Calculated properties

hybrid DFT (HSE06) predicts that interstitial F in HfO2 (space group Pca21) (remark: a lower state may be missing; the host's gap may be too narrow; this method missed its lab check) has a transition level above valence band (+1/-1) of 1.73 eV and a transition level below conduction band (+1/-1) of 4.35 eV.